Simulation summary

At the r²SCAN+rVV10 level, Ge(110):H (1 ML H on the top Ge atoms) after adsorption of 26.5 O per nm² (1.36 nm² cell) (remark: a rebuilt layer, which a real surface needn't reach) shows a number of broken back bonds in the cell of 25.
According to r²SCAN+rVV10, C54-type TiSi2(001), clean and reconstructed, after Cl adsorption at 7.7 nm⁻² (1.57 nm² cell) (remark: a rebuilt layer, which a real surface needn't reach) has a number of broken back bonds in the cell of 17.